Simulation summary

Crystal & Symmetry & Method & Result \\
\hline
divanadium trioxide (V₂O₃) & P1̄ & r2SCAN+U & electron effective mass for density of states calculations 8.4 m_e; conduction-band effective DOS at 300 K 6.2e+20 cm^-3; ΔE to next CB (same spin) 0.27 eV; hole effective mass 4.2 m_e; m*_DOS,h 5.6 m_e; effective density of states for holes at T = 300 K 3.3e+20 cm^-3 \\
ThY₂Ce₃N₆ & C2/m & r²SCAN & net magnetic moment μ 0.0 μB/atom \\